Simulation summary

[r²SCAN] orthorhombic BiIn2RuO8 [Cmmm, orthorhombic]: mean electron effective mass = 6.40 m_e